DFT results

According to DFT (r2SCAN), LiGa (Fd-3m) has an incompressibility of 51 GPa. According to DFT (PBEsol), rhombohedral ordered In0.5Ga0.5N (R3m) has an incompressibility of 154 GPa.